Calculated properties

With PET-OMAD-S (machine-learned potential), we obtain for trigonal AlBi6Ga5 (P3m1) a lowest zone-center optical phonon frequency (negative if imaginary) of 18.51 cm⁻¹.
Calculations on trigonal S2Se2VW (P3m1) (+2% biaxial strain in the (0001) plane) with PBE+D3(BJ) yield an electronic density of states near the Fermi level (within about 0.2 eV) of 0.255 states/eV per atom, a spin polarisation in the vicinity of the Fermi level of -56.35 %, a max. atomic spin moment ms of 0.760 Bohr magnetons, a strain energy per atom of 10.23 meV atom⁻¹ and a direction-averaged in-plane stress σip (positive for tension) of 4.434 GPa.
Calculations on trigonal Bi2GeSb2Se7 (P3m1) (+4.5% shear strain between [1-100] and [0001]) with rev-vdW-DF2 yield a strain energy per atom of 5.321 meV atom⁻¹ and a shear stress of 1.424 GPa.
With PBE0@PBE, we obtain for orthorhombic ordered Cd0.5Hg0.5S (Pmm2) a calculated smallest direct gap of 1.734 eV.
With PBEsol, we obtain for orthorhombic GaP3Sb2 (Imm2) a bulk elastic modulus of 30 GPa.
With r2SCAN, we obtain for cubic Li3Bi (Fm-3m) a lowest zone-center optical phonon frequency (negative if imaginary) of 155.4 cm⁻¹.
With PBE+D3(BJ), we obtain for monoclinic Nb2S7SeW2 (Pm) a calculated VBM–CBM gap of 0.00 eV.
With PBE+rVV10L, we obtain for Ta4Co7Ge6 (Im-3m) a calculated VBM–CBM gap of 0.00 eV.
With PBEsol, we obtain for tetragonal Ag2CoSn (P4/nmm) a volume per atom of 16.0 Å3/atom.
With LDA, we obtain for rhombohedral IKPTi (R3m) (remark: doubtful: it includes the strain energy of another functional's geometry) an E_form of -0.89 eV atom⁻¹.
With CHGNet 0.3.0 (machine-learned potential), we obtain for cubic CdNi3O4 (Pm-3m) (+1% uniaxial strain along [111]) a volume per atom of 10.7 Å3/atom.
Calculations on trigonal AlGa2In3N6 (P3m1) with GFN1-xTB (tight binding) yield an elastic stiffness constant C44 of 29.96 GPa.